formula  space group  functional  energy of formation [eV/atom]
Ca2ZnCl6  C2/m, #12  PBE+D3(BJ)  -2.06